DFT results

| compound | symmetry | system | functional | remark | result | observed |
|---|---|---|---|---|---|---|
| fcc Ti | - | - | DFT-r2SCAN | - | density of states within about 0.2 eV of the Fermi energy 1.552 states/eV per atom; mean Fermi speed 3.519 10⁵ m/s; isotropic shear modulus μ (Hill approximation) 39.97 GPa; VRH-averaged elastic modulus E 107.1 GPa; elastic tensor component C11 136.9 GPa; elastic tensor component C12 99.11 GPa | Ti (P63/mmc): shear modulus = 44.8 GPa (polycrystal, annealed); Ti (alpha, P63/mmc): Young's modulus = 105 GPa (polycrystal) |
| Mn3AuZn2 | #164 | - | DFT (LDA) | - | density of states within about 0.2 eV of the Fermi energy 0.952 states/eV per atom; spin polarization around the Fermi energy -48.05 %; largest atomic spin magnetic moment 3.197 Bohr magnetons | - |
| Ag4CuAl5 | #187 | +3.38% shear strain between [11-20] and [0001] | r²SCAN+D4 | - | density of states within about 0.2 eV of the Fermi energy 0.241 states/eV per atom | - |
| PtCu2 | #225 | on the lattice of PtAl2 | WC | doubtful | density of states within about 0.2 eV of the Fermi energy 0.456 states/eV per atom | - |
| Al4C2Sn | #160 | - | rev-vdW-DF2 | - | density of states within about 0.2 eV of the Fermi energy 0.227 states/eV per atom | - |
| HgMgS2 | #123 | - | DFT-r2SCAN | - | density of states within about 0.2 eV of the Fermi energy 0.184 states/eV per atom; mean Fermi speed 5.416 10⁵ m/s | - |
| ZrSe | #194 | - | PW91 | - | density of states within about 0.2 eV of the Fermi energy 0.373 states/eV per atom; mean Fermi speed 4.170 10⁵ m/s | - |
| NiSi2 | Fm-3m | +3% biaxial strain in the (001) plane, other dimensions held | WC | - | density of states within about 0.2 eV of the Fermi energy 0.322 states/eV per atom; mean Fermi speed 6.965 10⁵ m/s | - |
| HfTa3NbC5 | #44 | +1.5% biaxial strain in the (001) plane | RPBE | - | density of states within about 0.2 eV of the Fermi energy 0.293 states/eV per atom | - |
| PbVN2 | R-3m | - | DFT-PBEsol | doubtful | density of states within about 0.2 eV of the Fermi energy 0.321 states/eV per atom | - |
| TaFe2 | #227 | on the lattice of ZrFe2 | revPBE | - | density of states within about 0.2 eV of the Fermi energy 1.362 states/eV per atom; spin polarization around the Fermi energy -7.22 %; largest atomic spin magnetic moment 1.996 Bohr magnetons | - |
| Mg3CO | #67 | at 16 GPa | DFT-PBE | - | density of states within about 0.2 eV of the Fermi energy 0.098 states/eV per atom | - |
| NiAl2 | P-3m1 | +1.5% biaxial strain in the (0001) plane | DFT-PBEsol | - | density of states within about 0.2 eV of the Fermi energy 0.429 states/eV per atom; strain-induced change in total energy 4.514 meV atom⁻¹; mean in-plane stress (negative in compression) 3.457 GPa | - |
| FeCoB2 | #31 | -1.5% biaxial strain in the (010) plane | DFT-r2SCAN | - | density of states within about 0.2 eV of the Fermi energy 0.418 states/eV per atom; spin polarization around the Fermi energy -48.34 %; largest atomic spin magnetic moment 1.825 Bohr magnetons; strain-induced change in total energy 4.347 meV atom⁻¹; mean in-plane stress (negative in compression) -6.518 GPa | - |
| HfZr3WC5 | R3m | - | DFT-PBEsol | - | density of states within about 0.2 eV of the Fermi energy 0.234 states/eV per atom | - |
| TaV2CN2 | #38 | - | DFT-PBE | - | density of states within about 0.2 eV of the Fermi energy 0.609 states/eV per atom | - |